First-principles data

[rMS-RPBEl] SrAuAs (P-6m2, no. 187), neutral antisite Au on the As sublattice, 24-atom host supercell: density of states N(E) averaged over approximately EF ± 0.4 eV = 0.270 states/eV per atom
[BEEF-vdW] Fe3Co3Ni2 (R-3m, no. 166): density of states N(E) averaged over approximately EF ± 0.4 eV = 1.144 states/eV per atom, DOS spin polarization near EF = -62.45 %, maximum local spin moment = 2.564 Bohr magnetons
[r²SCAN] TiCrAs (P-62m, no. 189): density of states N(E) averaged over approximately EF ± 0.4 eV = 0.708 states/eV per atom
[MS0] ordered Ba0.5Ca0.5Ga3Si0.5Ge0.5 (Amm2, no. 38): density of states N(E) averaged over approximately EF ± 0.4 eV = 0.249 states/eV per atom
[PBEsol] Nb3MoCoNiCu2 (Pmm2): density of states N(E) averaged over approximately EF ± 0.4 eV = 0.978 states/eV per atom, DOS spin polarization near EF = -0.69 %, maximum local spin moment = 0.206 Bohr magnetons, mixing energy relative to Nb3MoCo2Cu2 and Nb3MoNi2Cu2 in the P4mm structure = 0.341 meV/atom
[EV93] AuSn2Sb (R-3m, no. 166), neutral antisite Au on the Sn sublattice, 28-atom host supercell: density of states N(E) averaged over approximately EF ± 0.4 eV = 0.472 states/eV per atom
[TASK] HfZrTaSi6 (P2): density of states N(E) averaged over approximately EF ± 0.4 eV = 0.237 states/eV per atom
[r²SCAN] BaRhCoSn2 (P4/nmm, no. 129): density of states N(E) averaged over approximately EF ± 0.4 eV = 0.850 states/eV per atom
[r²SCAN] Ti5Se4 (I4/m), Cl substituting for Se, 1 in 12: density of states N(E) averaged over approximately EF ± 0.4 eV = 0.703 states/eV per atom
[HSE06] W2MoCo3 (Pmm2, no. 25), neutral antisite Mo on the W sublattice (next to 9 Co, 1 Mo and 2 W), 36-atom host supercell: density of states N(E) averaged over approximately EF ± 0.4 eV = 0.696 states/eV per atom
[r²SCAN-L] 1T-TaS2: density of states N(E) averaged over approximately EF ± 0.4 eV = 0.473 states/eV per atom
[LDA] CaCuSb (P63/mmc, no. 194), Sr atom occupying a Ca lattice site, 1 of 8 replaced: density of states N(E) averaged over approximately EF ± 0.4 eV = 0.132 states/eV per atom
[r²SCAN] Rh3NiAl4 (P4/mmm, no. 123), neutral antisite Al on the Ni sublattice, 32-atom host supercell: density of states N(E) averaged over approximately EF ± 0.4 eV = 0.312 states/eV per atom
[optB88-vdW] MoN (P63/mmc): density of states N(E) averaged over approximately EF ± 0.4 eV = 0.419 states/eV per atom
[r²SCAN] MgAg2TeSe4 (Imma, no. 74), In atom occupying a Mg lattice site, 1 of 4 replaced: density of states N(E) averaged over approximately EF ± 0.4 eV = 0.158 states/eV per atom
[r²SCAN+rVV10] SrIn5 (P6/mmm, no. 191), neutral O at an interstitial site, 36-atom host supercell (remark: doubtful): density of states N(E) averaged over approximately EF ± 0.4 eV = 0.454 states/eV per atom